First-principles data

Formula	Space group	Theory	Largest spin moment on one atom [μB]
CrRbS₂O₈	P3̄, no. 147	r2SCAN	2.571
K2IrBr6	C2/m	HSE06	0.676